At the r2SCAN+rVV10 level, one N2 molecule in amorphous fluorinated silicon oxide (SiOF) with 7 at.% fluorine (simulation cell Si36F8O68) (most stable site in a single supercell, center 3.18 Å from the nearest unperturbed host atom, shortest guest–host distance d(N–O) = 3.00 Å, static) (remark: the glass is a bond-switching model) shows a harmonic wavenumber of the guest with the glass held still (highest mode) of 2500 cm-1, a harmonic wavenumber of the guest with the glass held still (2nd highest mode) of 130 cm-1, a harmonic wavenumber of the guest with the glass held still (3rd highest mode) of 90 cm-1, a harmonic wavenumber of the guest with the glass held still (4th highest mode) of 80 cm-1, a harmonic wavenumber of the guest with the glass held still (5th highest mode) of 70 cm-1 and a harmonic wavenumber of the guest with the glass held still (6th highest mode) of 50 cm-1.

At the r2SCAN+rVV10 level, one Ne atom in non-crystalline sp² BN (single-cell bottleneck in a ring containing 7 boron and 7 nitrogen atoms, center-to-nearest-atom distance 2.01 Å in the pristine glass, closest approach 2.27 Å between Ne and N, evaluated at the transition state) (remark: the glass is a bond-switching model) shows a harmonic wavenumber of the guest with the glass held still (highest mode) of 440 cm-1 and a harmonic wavenumber of the guest with the glass held still (2nd highest mode) of 250 cm-1.

According to r2SCAN+rVV10, one Ar atom in Si3N4 with an amorphous structure (most stable site in a single supercell, center 2.55 Å from the nearest unperturbed host atom, shortest guest–host distance d(Ar–N) = 2.68 Å, static) (remark: a learned potential made the glass) has a harmonic wavenumber of the guest with the glass held still (highest mode) of 250 cm-1, a harmonic wavenumber of the guest with the glass held still (2nd highest mode) of 210 cm-1 and a harmonic wavenumber of the guest with the glass held still (3rd highest mode) of 130 cm-1.

At the r2SCAN+rVV10 level, one He atom in Al2SiO5 with an amorphous structure (most stable site in a single supercell, center 2.62 Å from the nearest unperturbed host atom, shortest guest–host distance d(He–O) = 2.64 Å, static) (remark: a learned potential made the glass) shows a harmonic wavenumber of the guest with the glass held still (highest mode) of 240 cm-1, a harmonic wavenumber of the guest with the glass held still (2nd highest mode) of 190 cm-1 and a harmonic wavenumber of the guest with the glass held still (3rd highest mode) of 110 cm-1.